{"formula": "monoclinic HfO2, space group P21/c, doped with holmium (6.25% of cation sites) and containing 1.56% compensating oxygen vacancies", "case": "fully relaxed Hf30Ho2O63 supercell, one special quasi-random structure", "xc": "r2SCAN+rVV10", "mean Born charge of holmium [e]": 3.87, "mean Born charge of hafnium [e]": 5.10, "mean Born charge of oxygen [e]": -2.55}